DFT results

palladium gallium germanide (Pd$_4$GaGe$_3$) (Pm) / r2SCAN meta-GGA / rigidity modulus 56 GPa / elastic modulus (E) 147 GPa
La2PdGa7 (P4mm) / r2SCAN meta-GGA / rigidity modulus 37 GPa / elastic modulus (E) 96 GPa
intermetallic GdNi$_2$Sn (P6$_3$/mmc) / r2SCAN meta-GGA / rigidity modulus 50 GPa / elastic modulus (E) 129 GPa
Sr7Au3 (P63mc) / r2SCAN meta-GGA / rigidity modulus 8 GPa / elastic modulus (E) 22 GPa
Ag2InGaO4 (P-3m1) / r2SCAN meta-GGA / rigidity modulus 35 GPa / elastic modulus (E) 98 GPa
lithium niobium nitride (LiNbN$_2$) (Pnma) / r2SCAN meta-GGA / rigidity modulus 63 GPa / elastic modulus (E) 160 GPa
Sr24CoIr7O48 (P-1) / r2SCAN meta-GGA / rigidity modulus 47 GPa / elastic modulus (E) 123 GPa
Ba3CoO5 (Pnma) / r2SCAN meta-GGA / rigidity modulus 28 GPa / elastic modulus (E) 74 GPa
gamma′-Fe$_3$PtN / r2SCAN meta-GGA / rigidity modulus 75 GPa / elastic modulus (E) 202 GPa
BaSeF$_6$ (R-3m) / r2SCAN+rVV10 / rigidity modulus 26 GPa / elastic modulus (E) 69 GPa
yttrium indium telluride (Y$_5$InTe$_4$) (I4/m) / r2SCAN+rVV10 / rigidity modulus 35 GPa / elastic modulus (E) 89 GPa
Li4Co2Si3O10 (C2/c) / r2SCAN+U / rigidity modulus 46 GPa / elastic modulus (E) 118 GPa
double perovskite Ba$_2$CaOsO$_6$ / r2SCAN meta-GGA / rigidity modulus 61 GPa / elastic modulus (E) 158 GPa
Cu9Si2O8(NO3) (P1) / r2SCAN meta-GGA / rigidity modulus 26 GPa / elastic modulus (E) 70 GPa
intermetallic GdCuZn$_2$ (Pnma) / r2SCAN+rVV10 / rigidity modulus 30 GPa / elastic modulus (E) 82 GPa
ThZn3Ga (I4mm) / r2SCAN meta-GGA / rigidity modulus 58 GPa / elastic modulus (E) 146 GPa
zirconium molybdenum nitride (ZrMoN$_2$) (P6$_3$/mmc) / r2SCAN meta-GGA / rigidity modulus 181 GPa / elastic modulus (E) 450 GPa
Cu2HgSnTe2Se2 (C2) / r2SCAN+rVV10 / rigidity modulus 20 GPa / elastic modulus (E) 55 GPa
intermetallic WMo$_8$ (I4/mmm) / r2SCAN meta-GGA / rigidity modulus 130 GPa / elastic modulus (E) 339 GPa
intermetallic Pd$_2$Au$_3$In$_3$ (P4/mmm) / r2SCAN+rVV10 / rigidity modulus 20 GPa / elastic modulus (E) 58 GPa
aluminum tantalum oxide (AlTaO$_4$) (Cmmm) / r2SCAN meta-GGA / rigidity modulus 134 GPa / elastic modulus (E) 338 GPa
mercury gallium selenide (HgGa$_2$Se$_2$) (R-3m) / r2SCAN+D4 / rigidity modulus 13 GPa / elastic modulus (E) 33 GPa
intermetallic FeCo$_4$Ga (P3m1) / r2SCAN meta-GGA / rigidity modulus 95 GPa / elastic modulus (E) 244 GPa
intermetallic LaAuTl$_2$ (I4/mmm) / r2SCAN+rVV10 / rigidity modulus 19 GPa / elastic modulus (E) 53 GPa